Calculated properties

When Sr2SeS2 (C2/m) (on the lattice of Ba2SeS2) is calculated with PBEsol (remark: without LO-TO splitting), the highest zone-center phonon is 225 cm⁻¹.
We ran LDA on hexagonal GST-147 (P-3m1) (+1.6% uniaxial strain along [1-100]) (remark: without LO-TO splitting) and found that its highest zone-center phonon is 169 cm⁻¹.